With DFT (r2SCAN), we obtain for the point defect Vac_Nb⁰ (site 1 of 5) in tetragonal TaNb14Mo intermetallic (P4/mmm) (32-atom supercell) a near-Fermi-level density of states (DOS, window half-width ≈ 0.4 eV) of 1.192 states/eV per atom. Calculations on cubic aluminum sulfide Al5S8 (F-43m) with DFT-PBEsol yield a near-Fermi-level density of states (DOS, window half-width ≈ 0.4 eV) of 0.402 states/eV per atom. With rev-vdW-DF2, we obtain for N substituting for P in black P (Cmce) (1 in 24) a near-Fermi-level density of states (DOS, window half-width ≈ 0.4 eV) of 0.068 states/eV per atom. Calculations on the point defect Pt_i⁰ in hexagonal palladium platinum germanide PdPtGe (P63mc) (36-atom supercell) with r2SCAN+SOC yield a near-Fermi-level density of states (DOS, window half-width ≈ 0.4 eV) of 0.339 states/eV per atom. Calculations on the point defect Zn_Nb in L12 NbIr3 (1/8 substitution) with DFT (r2SCAN) yield a near-Fermi-level density of states (DOS, window half-width ≈ 0.4 eV) of 0.483 states/eV per atom. With SCAN+rVV10, we obtain for trigonal niobium monosulfide (NbS) (P-3m1) a near-Fermi-level density of states (DOS, window half-width ≈ 0.4 eV) of 0.601 states/eV per atom. Calculations on a freestanding sheet of InGa2V3C3Ge3 with DFT-PBEsol yield a near-Fermi-level density of states (DOS, window half-width ≈ 0.4 eV) of 0.512 states/eV per atom. With OFR2, we obtain for the point defect In_Ag in orthorhombic Au2Ag intermetallic (Fddd) (1/8 substitution) a near-Fermi-level density of states (DOS, window half-width ≈ 0.4 eV) of 0.281 states/eV per atom. With DFT (LDA), we obtain for Ca2BiO4 (Fd-3m) a near-Fermi-level density of states (DOS, window half-width ≈ 0.4 eV) of 0.341 states/eV per atom. With DFT (LDA), we obtain for the point defect Y_Zr in 1T-zirconium ditelluride (P-3m1) (1/9 substitution) a near-Fermi-level density of states (DOS, window half-width ≈ 0.4 eV) of 0.289 states/eV per atom. With HSE03, we obtain for tetragonal MoCo2Cu intermetallic (I4/mmm) a near-Fermi-level density of states (DOS, window half-width ≈ 0.4 eV) of 0.453 states/eV per atom, a Hill-averaged shear modulus GH of 105.8 GPa, an aggregate Young's modulus Y (VRH) of 279.4 GPa, a Poisson's ratio (Voigt–Reuss–Hill average) of 0.320, an isotropic aggregate VP of 6.327 km/s and a polycrystalline shear wave velocity of 3.254 km/s. Calculations on monoclinic titanium vanadium silicide Ti2V3Si4 (P21/c) with DFT (r2SCAN) yield a near-Fermi-level density of states (DOS, window half-width ≈ 0.4 eV) of 0.494 states/eV per atom.